Within vdW-DF-cx, CsSCN in Pnma is found to have an E_form of -0.5 eV/atom. As measured, it has a formation enthalpy of -50 kcal/mol (298 K, thiocyanate).
Rb2AgVS4 in Fddd was studied in r2SCAN+rVV10, where its E_form equals -1.1 eV/atom.